Crystal & Space group & Functional & Remark & Result \\
\hline
Ta2Ni3 & P4/nmm & revTPSS & - & DOS within ~0.4 eV of E$_F$ 0.521 states/eV per atom \\
Cu$_5$Mn & Amm2 & DFT (PBEsol) & not the ground state & DOS within ~0.4 eV of E$_F$ 0.474 states/eV per atom; DOS spin polarization near E$_F$ -26.21 %; highest spin moment of any atom 3.317 μB \\